* diffusion of the pair of substitutional Cl and a vacancy on Si sites along the Σ5 (210)[001] symmetric tilt grain boundary in fluorite NiSi2: r²SCAN (remark: not checked against measurements) segregation energy from the same defect in bulk NiSi2 (negative if bound) -1.28 eV